Task: estimate the HSE03 result for the (010) surface of Rb4IrO4 (C2/m) (9.7 Å film) (remark: doubtful: it includes the strain energy of another functional's geometry).
Answer: surface energy 0.57 J/m²